DFT results

r2SCAN+D3(BJ) run on Al₂Zn₂S₂Se₃ (No. 164) finished: K0 = 44 GPa
PET-OMat-S (machine-learned potential) run on NiNbTa₂Zr₂ (No. 12) finished: K0 = 143 GPa
MACE-MPA-0 (machine-learned potential) run on FeCaOS (No. 36) (remark: doubtful: it relaxed to a cell whose proportions differ from the given one's by over 8%) finished: K0 = 60 GPa
DFT-HSE06 run on VTlF₆ (No. 148), on the lattice of TlCrF6 (remark: doubtful) finished: K0 = 36 GPa
PET-OMat-S (machine-learned potential) run on Fe3CoSi4 (R3) finished: K0 = 212 GPa
DFT-r2SCAN run on Ti₆Ta (No. 139) finished: K0 = 116 GPa
EAM (force field) run on Cu₅AgNi (No. 160) finished: K0 = 121 GPa
DFT-r2SCAN run on LiMgP (No. 129) finished: K0 = 61 GPa
PET-OMat-S (machine-learned potential) run on Au₇W (No. 139) finished: K0 = 154 GPa
DFT-PBEsol run on SnGe4SiN8 (I-4) finished: K0 = 186 GPa
MACE-MPA-0 (machine-learned potential) run on Al₄Ni₆Rh₃Ag₃ (No. 8) finished: K0 = 151 GPa
DFT-PBEsol run on NiGe₂SeTe₂ (No. 139) (remark: not the ground state; doubtful) finished: K0 = 66 GPa
BEEF-vdW run on Sr₂AsCl (No. 166) finished: K0 = 27 GPa
PET-OMat-S (machine-learned potential) run on Ti₅Sc₃C₈ (No. 166) finished: K0 = 202 GPa
DFT-PBEsol run on Ca2Au3Ga (R-3m) finished: K0 = 87 GPa
DFT-PBEsol run on HgLiFrTe₂ (No. 119) finished: K0 = 21 GPa
r2SCAN+D3(BJ) run on xenon (No. 194) finished: K0 = 3 GPa; vs measured: bulk modulus 4.3 GPa (hcp, high-pressure phase)
PET-OMat-S (machine-learned potential) run on Ba2InAl (R3m) finished: K0 = 8 GPa
DFT-PBEsol run on ScSiGe (Cmcm) finished: K0 = 91 GPa
DFT-HSE06 run on manganese carbodiimide (No. 194) (remark: not the ground state) finished: K0 = 102 GPa
DFT-HSE06 run on Fe₂WCSn (No. 123), on the lattice of Fe2CrCSn finished: K0 = 129 GPa
SevenNet-0 (machine-learned potential) run on InMn₂CuTe₄ (No. 121) finished: K0 = 43 GPa
DFT-HSE06 run on ZnAg₂Ti₄Mg (No. 166) (remark: doubtful) finished: K0 = 96 GPa
PET-OMat-S (machine-learned potential) run on Ba5Se4Te (I4/m) finished: K0 = 33 GPa